First-principles data

fully OH-passivated Si(111) (one group on each first-layer atom), band of the Si-O stretch of O bonded to Hf and Si (mixed with the bend of OH bonded to Si; one mode per cell) at the reacting site after the step O-H* + HfCl4 → O-HfCl3* + HCl, A_cell = 1.2 nm² by DFT-PBEsol (remark: not checked against measurements; an idealized termination; the product may have lower forms; rough, from few k-points) => sum of the two in-plane components of the infrared intensity per cell 400 km/mol
SiO2(101) (α-cristobalite, 4.9 single silanols/nm²), band of the torsion of OH bonded to Hf (one mode per cell) at the reacting site after the step O-Hf(NEtMe)(OH)2* + H2O → O-Hf(OH)3* + HNEtMe (earlier: Hf(NEtMe)4 binds at O-H and loses NEtMe as HNEtMe, then H2O replaces the grafted group's NEtMe with OH, releasing HNEtMe (twice)), A_cell = 1.6 nm² by DFT-PBEsol (remark: not checked against measurements; the product may have lower forms; less sure, as it couples to atoms that were held; rough, from few k-points) => sum of the two in-plane components of the infrared intensity per cell 30 km/mol
hydroxylated α-Al2O3(0001), with 15.3 bridging OH per nm², band of the symmetric C-H stretch of CH3 bonded to O (2 modes per cell) at the reacting site after the step O-H* + SiPh(OMe)3 → O-SiPh(OMe)2* + MeOH, 1.4 nm² cell by DFT-PBEsol (remark: not checked against measurements; the product may have lower forms) => out-of-plane IR intensity per cell 50 km/mol
NH2/NH-terminated β-Si3N4(0001) (6.0 NH2 nm⁻², 6.0 NH nm⁻²), band of the rock of NH2 bonded to Hf (one mode per cell) at the reacting site after the step N-HfCl2(NH2)* + NH3 → N-HfCl(NH2)2* + HCl (earlier: HfCl4 binds at N-H and loses Cl as HCl, then NH3 replaces the grafted group's Cl with NH2, releasing HCl), A_cell = 1.5 nm² by rev-vdW-DF2 (remark: not checked against measurements; the product may have lower forms; less sure, as it couples to atoms that were held) => out-of-plane IR intensity per cell 4.7 km/mol